We ran PBE on Ga$_3$ScAl$_2$N$_6$ (gallium scandium aluminum nitride) (space group P31m) (biaxially strained by -0.5% in the (0001) plane) and found that its calculated E$_g$^dir is 2.900 eV.